With PET-OMAD-S (machine-learned potential), we obtain for trigonal intermetallic Cu2ZrBi2 in P-3m1, #164 (remark: without LO-TO splitting) a maximum zone-center phonon frequency (no LO-TO splitting) of 204 cm^-1.

Calculations on trigonal Y3ScO6 (yttrium scandium oxide) in P3m1, #156 with DFT-PBE yield a calculated smallest direct gap of 4.194 eV.